{"formula": "GaMo4S8", "sg": "F-43m, #216", "xc": "AM05", "site-resolved spin magnetic moment of Mo [μB]": 0.15}
{"formula": "tetragonal dimolybdenum nitride", "xc": "r2SCAN+D3", "site-resolved spin magnetic moment of Mo [μB]": 0.00}